First-principles data

crystal, symmetry, case, method, remark, result, observed
Sn5CdTeSe5, "Cm, no. 8", -, BEEF-vdW, doubtful: it includes the strain energy of another functional's geometry, energy of mixing from Sn5CdSe6 and Sn5CdTe6 in the C2/m structure 0.168 meV/atom, -
YCuS2, "P3m1, no. 156", -, SevenNet-l3i5+D3(BJ) (machine-learned potential), -, formation energy -1.5 eV/atom, -
Zr2GaB, R-3m, -, LDA, -, density of states within about 0.4 eV of the Fermi level 0.563 states/eV per atom, -
IrMoO5, "Amm2, no. 38", "Mo-site vanadium, substituted fraction x = 1/4", r2SCAN, "doubtful: the average over energy may be far from the value at the Fermi level itself, and can even change the other way", density of states within about 0.4 eV of the Fermi level 0.257 states/eV per atom, -
CaRh2Ge2, I4/mmm, "(100) surface, 6.2 Å film", PBEsol+DMFT, -, largest lasting moment of a d shell in the paramagnet 0.059 μB; largest instantaneous moment of a d shell 1.158 μB; mass enhancement of the quasiparticles 1.061, -
BaMgIn3, I-4m2, -, vdW-DF-C09, -, density of states within about 0.2 eV of the Fermi level 0.334 states/eV per atom, -
RhCu4Al5, -, "slab model of the (110) surface, thickness ≈ 9 Å, indexed as {310} in the underlying cubic cell", WC, -, work function 4.3 eV, -
MgCd3Zn2S6, "Cm, no. 8", -, HSE06, -, formation energy -0.9 eV/atom, -
HfNbCN, "P3m1, no. 156", "neutral Hf-site vacancy (V(Hf)) (next to 6 N), 32-atom simulation cell, with respect to the elemental phases", rev-vdW-DF2, doubtful: it includes the strain energy of another functional's geometry, formation energy 4.1 eV, -
Ta2MoSi2C5, "P3m1, no. 156", "neutral antisite Ta on the Mo sublattice (Ta(Mo)), 40 atoms per supercell", AM05, -, density of states within about 0.4 eV of the Fermi level 0.413 states/eV per atom, -
SrY4Pt4, C2/m, -, SG4, doubtful: it includes the strain energy of another functional's geometry, formation energy -0.9 eV/atom, -
Ta4Rh5, "I4/mmm, no. 139", -, r2SCAN+SOC, -, theoretical band gap 0.0 eV, -
WNi2Cu, "P4/mmm, no. 123", -, LDA, -, elastic Debye temperature 417.7 K, -
CuAuAl2Se4, "I-4, no. 82", -, CAM-B3LYP, -, theoretical band gap 4.4 eV, -
MoNiP, "Pnma, no. 62", "(001) face, slab thickness = 10.4 Å", HSEsol, -, density of states within about 0.2 eV of the Fermi level 0.393 states/eV per atom, -
ScRh3B4, "P6_3/m, no. 176", "neutral B-site vacancy (V(B)) (8-fold site), 32-atom simulation cell, with respect to the elemental phases", PET-OMAD-S (machine-learned potential), -, formation energy 1.1 eV, -
Mg2NbRh4In, "P4/mmm, no. 123", "In-site Ga (Ga(In)), substituted fraction x = 1/4", r2SCAN+SOC, doubtful: it includes the strain energy of another functional's geometry, substitution energy -0.3 eV, -
CoPt3Ni2, "C2/m, no. 12", -, PBEsol, -, formation energy -0.1 eV/atom, -
PuI3, "Cmcm, no. 63", -, rVV10, doubtful, density of states within about 0.2 eV of the Fermi level 1.394 states/eV per atom; spin polarisation near the Fermi level 99.99 %, -
InGa7TeSe7, "P1, no. 1", "neutral Ga-site vacancy (V(Ga)) (site 3 of 7), 32-atom simulation cell, with respect to the elemental phases", rev-vdW-DF2, -, formation energy 2.3 eV, -
Cu2ZnGeTe4, "I-4, no. 82", "Ge-site Fe (Fe(Ge)), substituted fraction x = 1/4", HISS, "doubtful: the run may have ended in a false, metastable or unconverged electronic or spin state", theoretical gap between filled and empty levels 0.000 eV, -
Co, "P6/mmm, no. 191", -, LDA, -, net magnetic moment 1.6 μB/atom, "Co (hcp, P63/mmc): saturation moment per atom 1.7 μB"
Ti2CuAl, "P2_1/m, no. 11", -, r2SCAN, -, theoretical band gap 0.0 eV, -
CoAg2Al2, "I4mm, no. 107", -, r2SCAN, -, lattice constant a 3.005 Å; lattice constant c 16.40 Å; density 7.370 g/cm³; mean distance to the nearest neighbour 2.606 Å; shortest distance between two atoms 2.409 Å, -
hexagonal Mn3Ge, P63/mmc, "Sc substituting for Mn, 1 in 18", PBEsol, -, density of states within about 0.4 eV of the Fermi level 1.107 states/eV per atom; spin polarisation near the Fermi level 20.19 %; net spin moment of the cell 25.94 μB; largest spin moment on one atom 1.785 μB, -
Nb3Si2, "P4/mbm, no. 127", "Nb-site Cd (Cd(Nb)) (4-fold site), substituted fraction x = 1/18", HSE06, -, density of states within about 0.4 eV of the Fermi level 0.372 states/eV per atom, -
HfNiBi, "Pmma, no. 51", -, vdW-DF, "doubtful: the average over energy may be far from the value at the Fermi level itself, and can even change the other way", density of states within about 0.4 eV of the Fermi level 0.597 states/eV per atom, -
CaAg2Si2, "I4/mmm, no. 139", "neutral Ca-site vacancy (V(Ca)), 25 atoms per supercell", TASK, -, density of states within about 0.4 eV of the Fermi level 0.319 states/eV per atom, -
BaPdCuGa, R3m, -, TM, -, density of states within about 0.2 eV of the Fermi level 0.649 states/eV per atom; mean Fermi velocity 4.847 10⁵ m/s, -
MgAg3Zn3, "P6_3/m, no. 176", "(10-10) face, slab thickness = 13.0 Å", r2SCAN, -, work function 4.5 eV, -
Y2Ni3Cu, P63/mmc, "neutral Ni vacancy, 36-atom cell, from the pure elements", r2SCAN, -, formation energy 2.1 eV, -
Co3Pd, "I4/mmm, no. 139", "(100) face, slab thickness = 7.2 Å", r2SCAN, -, theoretical band gap 0.0 eV, -